First-principles data

Al4ZnNi (P4/mmm), spin-orbit: if heavy; phonons alone in r²SCAN, at 300 K; phonon-limited resistivity at 300 K in r2SCAN, with any correction for spin-orbit coupling 5.65 μΩ cm; mean free path of electrons at 300 K in r2SCAN, with any correction for spin-orbit coupling 19.8 nm
FeCo4Ir (P4/mmm); r2SCAN; bulk modulus 216 GPa
cadmium tin arsenide (CdSnAs2) (I-42d), temperature: 300, grain: 50; Boltzmann equation in PET-MAD, on a structure that the potential relaxed and DFT didn't; share of the lattice thermal conductivity that is tunnelling between modes at 300 K by the Boltzmann equation in a learned potential 1.28 %; share of the heat-carrying phonons' scattering that is by four-phonon collisions at 300 K by the Boltzmann equation in a learned potential 15.3 %; free path beyond which half of the heat is carried at 300 K by the Boltzmann equation in a learned potential 292.7 nm; lattice thermal conductivity along a at 300 K by the Boltzmann equation in a learned potential 10.20 W/(m K); lattice thermal conductivity along b at 300 K by the Boltzmann equation in a learned potential 10.20 W/(m K); lattice thermal conductivity along c at 300 K by the Boltzmann equation in a learned potential 10.49 W/(m K); vs lab value: thermal conductivity 4 W/(m K) (chalcopyrite, 300 K), thermal conductivity 4 W/(m K) (298 K)
SnSrBa (Pnma); r2SCAN; shear modulus 16 GPa; Young's modulus 40 GPa